Simulation summary

compound & case & functional & remark & result \\
\hline
the aqueous cleavage of the Si-H bond of SiH(GeH3)2-H (a cluster model of SiGe) by OH⁻ with N(CH3)4⁺ & 3 further explicit waters, etchant at 1 mol/L, its parts already together, associative path & r²SCAN-D4/SMD//B3LYP-D4 & this method missed its lab check; in ωB97M-V/SMD it lies below a neighboring minimum, so is no barrier from that side & TS3 free energy referenced to the free reactants (H transfer, 25 °C) 40.1 kJ/mol \\
Si–N bond scission by aqueous HF/H3PO4 in the SiN_x model cluster Si(OH)F2-NHSiH3 & 3 further explicit waters, etchant at 1 mol/L, its parts already together, associative path & r²SCAN-D4/SMD//B3LYP-D4 & this method missed its lab check; no saddle was found, so a constrained structure stands in for it & Gibbs free energy of TS3 (Si-N bond cleavage) relative to the separated reactants at 25 °C -12.8 kJ/mol \\